Simulation summary

DFT (r2SCAN) run on Mo (Im-3m), O trapped at a vacancy, O next to 5 Mo (remark: not checked against measurements) finished: E_b of interstitial O to the vacancy (no ZPE, E_b > 0 for attraction) = 2.73 eV, E_b of interstitial O to the vacancy (with ZPE, E_b > 0 for attraction) = 2.71 eV
r²SCAN+rVV10 on rescaled r²SCAN geometries run on trinickel aluminide (Pm-3m), O bound to the Al vacancy, O coordination: 4 Ni + 1 Al (remark: not checked against measurements; run without spin, though r2SCAN would give the crystal moments) finished: E_b of interstitial O to the vacancy (no ZPE, E_b > 0 for attraction) = 1.14 eV, E_b(O–vacancy) for interstitial O (positive = bound, incl. r²SCAN ZPE) = 1.13 eV